With PBEsol, we obtain for Pt<sub>3</sub>Co<sub>3</sub>FeMn (space group P4mm) a ρ of 14.38 g/cc, a mean nearest-neighbour (NN) spacing of 2.516 Å, an a-axis length of 3.746 Å, a c lattice constant of 7.183 Å and a mean distance d<sub>avg</sub> of the 12 nearest atoms from the Pt site of 2.671 Å.